{"compound": "hexagonal Ti2Ni3Be", "space_group": "No. 194", "system": "(20-21) facet", "method": "r²SCAN", "surface energy [J/m2]": 2.44}
{"compound": "rhombohedral YU2O7", "space_group": "No. 166", "method": "r²SCAN", "computed band gap [eV]": 0.28}